DFT results

Within r²SCAN+D3(BJ)-ATM, CaO3 (Aea2) is found to have an energy of formation of -1.6 eV per atom.
Within PET-OMAD-S (machine-learned potential), CsScSe2 (No. 166) is found to have an energy of formation of -1.6 eV per atom.
LaYAgAl (P4mm) was studied in r2SCAN meta-GGA, where its energy of formation equals -0.4 eV per atom.
Within r2SCAN meta-GGA, ScZrN2 (No. 166) is found to have an energy of formation of -2.1 eV per atom.
Within SCAN, AgZnGaAl2 (I4mm) (remark: doubtful: it includes the strain energy of another functional's geometry) is found to have an energy of formation of 0.1 eV per atom.
Within r2SCAN meta-GGA, CsSrH2F (No. 123) is found to have an energy of formation of -1.5 eV per atom.
Nb6CN5 (No. 155) was studied in DFT-LDA, where its energy of formation equals -1.6 eV per atom.
calcium pyroantimonate (No. 12) was studied in DFT-LDA (remark: doubtful: it includes the strain energy of another functional's geometry), where its energy of formation equals -2.3 eV per atom.
ZrPt2O6 (No. 162) was studied in SCAN, where its energy of formation equals -1.7 eV per atom.
Within r²SCAN+SOC, ordered CaSe0.25Te0.75 (No. 65) (remark: doubtful: it includes the strain energy of another functional's geometry) is found to have an energy of formation of -2.0 eV per atom.
In2Ag2SnSb (No. 99) was studied in r²SCAN+rVV10, where its energy of formation equals 0.0 eV per atom.
Within DFT (PBEsol), Rb2NiBr5 (No. 107) is found to have an energy of formation of -1.2 eV per atom.
Within DFT (PBEsol), Nb5Pt3 (No. 65) is found to have an energy of formation of -0.5 eV per atom.
Within r2SCAN meta-GGA, Hf6C (No. 162) is found to have an energy of formation of -0.3 eV per atom.
HfZrTiSSe5 (No. 1) was studied in r²SCAN+D3(BJ), where its energy of formation equals -1.5 eV per atom.
CuSn2Sb (No. 160) was studied in r2SCAN meta-GGA, where its energy of formation equals 0.2 eV per atom.
SnHfS2Se2 (No. 5) was studied in TM (remark: doubtful: it includes the strain energy of another functional's geometry), where its energy of formation equals -0.8 eV per atom.
Within revTPSS, HfRu2Si2 (No. 139) (remark: doubtful: it includes the strain energy of another functional's geometry) is found to have an energy of formation of -0.8 eV per atom.
Within DFT (PBEsol), La6N4SeS (No. 12) is found to have an energy of formation of -1.7 eV per atom.
Ta2WTi2 (No. 107) was studied in DFT (PBEsol), where its energy of formation equals 0.1 eV per atom.
Lu6NbO12 (R-3) was studied in MACE-MPA-0 (machine-learned potential), where its energy of formation equals -3.6 eV per atom.
Within PET-MAD-S 1.6 (machine-learned potential), YPtZnAl2 (No. 107) is found to have an energy of formation of -0.8 eV per atom.
TiCu4ZnAl2 (No. 123) was studied in r2SCAN meta-GGA, where its energy of formation equals -0.2 eV per atom.
Zn2AuCu (No. 123) was studied in HSE06 hybrid DFT (remark: doubtful: it includes the strain energy of another functional's geometry), where its energy of formation equals -0.2 eV per atom.